{"compound": "amorphous InGaZnO4", "system": "O atom (neighbours Ga at 1.84 Å (which has 4 O), Zn at 1.88 Å (4 O), In at 2.16 Å (6 O); 2.37 Å from the defect) at interstitial H (charge 0; as H on metal; nearest metals Zn at 2.0 Å, Ga at 2.3 Å, Ga at 2.5 Å, Zn at 2.6 Å and Zn at 2.7 Å)", "method": "LAK on r²SCAN geometries", "remark": "a learned potential made the glass; the structure isn't a minimum in HSE06; this form is never the stable one in HSE06", "s-projected atomic spin population (PAW sphere) [electrons]": 0.004, "spin-up minus spin-down p occupancy of the atom's PAW sphere [electrons]": 0.108}